Simulation summary

* reaction Ru(cymene)(chd)* → Ru(cyclo[C(C(CH3)2)CHCHC(CH3)CHCH])(chd)* + H* on Ru(0001) precovered with 3.8 NH per nm², 1.59 nm² cell, chd: 1,3-cyclohexadiene, cymene: p-cymene: rev-vdW-DF2 (remark: the barrier may be too high, as the path starts above the reactants' lowest state) length of the breaking C-H bond in the transition state 1.47 Å, TS imaginary mode frequency with a frozen slab (absolute value) 824 cm⁻¹, transition-state net Bader charge of the adsorbate -0.32 e, ZPE correction to the forward barrier -0.26 eV
* CHCCCH(ads) → CHCCC(ads) + H(ads) on the Mo(321) surface: rev-vdW-DF2 length of the breaking C-H bond in the transition state 1.55 Å, TS imaginary mode frequency with a frozen slab (absolute value) 972 cm⁻¹, transition-state net Bader charge of the adsorbate -2.47 e, ZPE correction to the forward barrier -0.15 eV
* the reaction Rh(acac)(cod)* → Rh(cyclo[CH2CH2CHCHCH2CHCHCH])(acac)* + H* on Rh(111) precovered with 5.1 H per nm², 1.57 nm² cell, acac: acetylacetonate, cod: 1,5-cyclooctadiene: rev-vdW-DF2 length of the breaking C-H bond in the transition state 1.56 Å, TS imaginary mode frequency with a frozen slab (absolute value) 828 cm⁻¹, transition-state net Bader charge of the adsorbate -0.37 e, ZPE correction to the forward barrier -0.19 eV
* the reaction Ir(EtCp)(chd)* + O* → Ir(cyclo[C(CHCH3)CHCHCHCH])(chd)* + OH* on Ir(111), chd: 1,3-cyclohexadiene: rev-vdW-DF2 length of the breaking C-H bond in the transition state 1.55 Å, d_TS(H-O), forming bond 1.09 Å, TS imaginary mode frequency with a frozen slab (absolute value) 473 cm⁻¹, transition-state net Bader charge of the adsorbate -0.20 e, ZPE correction to the forward barrier -0.11 eV